Simulation summary

[r²SCAN ΔSCF on r²SCAN+rVV10 geometries] α-cristobalite SiO₂(101) at a surface chlorine coverage of 4.9 nm⁻², surface Si atom (bonded to 3 O, and to C of the adsorbate; 2.3 Å below the adsorbate-free surface's top heavy atom) beside reacted AlMe3 (split into C2H6AlCl (with Cl from the slab, with no bond to the surface) and CH3 (on Si)), coverage 0.61 per nm² (remark: its lab check passed, but had no case like this; other products may be lower): binding energy Eb of the silicon 2p3/2 level with respect to the vacuum level of the surface without adsorbates (calibrated to one measured line) = 108.17 eV, Si 2p3/2 binding energy shift relative to the substrate peak = -0.87 eV, Si 2p3/2 initial-state shift vs. the substrate line = -0.81 eV, final-state (screening) contribution to the Si 2p3/2 binding energy shift from the substrate line = -0.06 eV
[a mean-field microkinetic model on rev-vdW-DF2 (worse than guessing on published processes)] thermal ALD growth of Mo on the Mo(321) surface by alternating Mo(η6-C6H5Et)2 and NH₃ pulses, doses: 10 Pa for 2 s then 100 Pa for 10 s, with 5 s purges, PhEt: ethylbenzene (remark: this model missed its lab check; every site acts as a step edge in the model; the precursor already loosens a ligand as it lands; the model has no sink for the precursor's carbon, so any that stays limits growth; saturation is unsure, as dense layers rebuild the surface; no growth of Mo, with solid C favoured; that may be false, as this functional puts deposition too far uphill): net Mo growth per cycle at 300 °C = 0.00 atoms/nm², net Mo growth per cycle at 400 °C = 0.00 atoms/nm²
[HSE] Si dangling bond (backed by two O and one Si) with added F near the interface of SiO2 on Si(001) (model 2), 0.9 Å into the amorphous SiO2 from interface 1 (remark: one site in one model; the defect moves or rebonds away from this site; the site was built around H, so may be tight; a lower structure may be missing; not checked against measurements): binding energy referenced to a single F atom in vacuum (p-type limit with EF at the Si VBM, positive for exothermic binding) = 4.65 eV, binding energy relative to an isolated F atom with the Fermi level at Si midgap (positive = bound) = 5.22 eV, E_bind (isolated F atom reference, EF = E_CBM(Si), > 0 if bound) = 5.78 eV
[RPBE//r²SCAN+rVV10] diamond(100)-(2×1), with one H on each dimer atom, after adsorbing 1.0 O per nm², removal of one surface atom as CO(g), 1.01 nm² cell (remark: not checked against measurements; a rebuilt layer, which a real surface needn't reach; an upper bound): removal energy at the easiest site found, with any ligands taken from the surface = 3.36 eV
[HSE06 ΔSCF on r²SCAN geometries] monoclinic hafnia, defect pair of a substitutional S impurity at the O site and an interstitial Cu atom, charge +1, on the O site with 3 Hf at 2.04 to 2.14 Å, atom: Cu with 4 O at 1.99 to 2.56 Å, 1 S at 2.20 Å and 3 Hf at 2.60 to 2.78 Å, part of the defect (remark: such values missed their lab check, which had only other elements): Cu 2p binding energy minus that of copper substituting for hafnium in charge state -3 = 3.40 eV
[r²SCAN] amorphous indium gallium zinc oxide with an atomic ratio of In:Ga:Zn = 5:1:6, O atom (neighbours Zn at 1.91 Å (which has 3 O), In at 2.14 Å (6 O), In at 2.20 Å (6 O); 2.99 Å from the defect) at an O vacancy holding one H (charge 0; as H on metal; the missing O was bonded to 1 In, 1 Ga and 1 Zn; nearest metals Zn at 1.7 Å, Ga at 1.8 Å, In at 2.3 Å, Zn at 3.4 Å and Zn at 3.5 Å) (remark: not checked against measurements; a learned potential made the glass; it may ionize in a larger cell; this form is never the stable one in HSE06): A_iso(¹⁷O) = -48.9 MHz, ¹⁷O hyperfine coupling Axx (smallest-magnitude principal value) = -36.8 MHz, principal ¹⁷O hyperfine coupling constant of intermediate magnitude = -37.0 MHz, largest-magnitude principal component of the oxygen-17 hyperfine interaction = -72.8 MHz
[rev-vdW-DF2] AlH(CH₃)₂ on iodine-covered, Al-terminated θ-CuAl₂(001) (I coverage 6.8 nm⁻²), 1.46 nm² cell (remark: this method missed its lab check on clean surfaces; the surface itself rearranges; an adsorbed state may be short-lived; it binds differently on the clean surface): coverage-induced change in adsorption energy from the clean surface (positive if weaker) = 0.42 eV
[r²SCAN] indium zinc oxide (amorphous, 1 In per 2 Zn), 10 O atoms (those within 4 Å of the defect) at an O vacancy (charge 0; the missing O was bonded to 2 In and 2 Zn; nearest metals Zn at 2.1 Å, Zn at 2.2 Å, In at 2.3 Å, In at 2.6 Å and Zn at 3.3 Å) (remark: not checked against measurements; a learned potential made the glass): initial-state contribution to the mean oxygen 1s binding-energy shift from the same atoms in the absence of the defect = 0.03 eV
[r²SCAN molecular dynamics] initially bare Si(100), with buckled dimers (p(2×2)), then modified (added HBr: 3.4 per nm²), recoil ejection of SiBr from the surface, kick along the outward normal to the group SiBr as a whole, which has 3 Si-Si bonds to the surface and whose Si lies 2.07 Å below the highest atom, 1.18 nm² cell at 0 K, one trajectory after a recoil of 19.03 eV: restoring force on SiBr at 9.03 fs = 3.37 eV/Å, restoring force on SiBr at 18.41 fs = 4.55 eV/Å, restoring force on SiBr at 28.05 fs = 3.92 eV/Å, restoring force on SiBr at 38.02 fs = 2.67 eV/Å, restoring force on SiBr at 50.14 fs = 1.67 eV/Å, restoring force on SiBr at 61 fs = 1.70 eV/Å
[HISS] O-deficient site (V_O) with added N close to the a-Al₂O₃/a-InGa₃Zn₂O₈ interface, 5.2 Å into the amorphous Al2O3 from interface 1 (remark: one site in one model; a lower structure may be missing; includes a wider rearrangement of the stack; not checked against measurements): binding energy with respect to atomic N (positive = exothermic binding), q = +2 → +2 = 2.25 eV
[r²SCAN+rVV10] Y adatom on free-standing 1H-MoSe₂ monolayer with a MoSe_6 vacancy, one Mo removed with all six nearest Se, where it lands (remark: this method missed its lab check): atom-to-midplane distance of the sheet = 1.01 Å
[HSE] sinoite (disilicon dinitride oxide), defect pair of a substitutional B impurity at the Si site and antisite N on the O sublattice, charge -1, spin 1/2, about C1 symmetry, nucleus: N with 1 B at 1.51 Å and 1 Si at 1.69 Å, part of the defect and with the most spin: p-orbital spin population in the atom's PAW sphere = 0.530 electrons